Br4KPdRb (Pmmm), neutral potassium monovacancy (V_K), calculated in a cell of 28 atoms / r2SCAN / mean outward shift of the defect site's first shell of neighbours: 0.057 Å / largest shift of a host atom: 0.115 Å
Ge2HfO8Ti (Imm2), neutral germanium monovacancy (V_Ge) (site 1 of 2), calculated in a cell of 24 atoms / r2SCAN / mean outward shift of the defect site's first shell of neighbours: 0.219 Å / largest shift of a host atom: 0.259 Å